When diffusion of the interstitial C along the coincidence interface of tetragonal MoSi2(110) with N-terminated wurtzite AlN(000-1) (4:9 coincidence cell, rotation angle 0.1°, AlN strained by -2.8% and -3.1%) is calculated with DFT (r2SCAN) (remark: this method missed its lab check; an idealized interface), the segregation energy from the same defect in bulk MoSi2 (negative if bound) is -3.57 eV.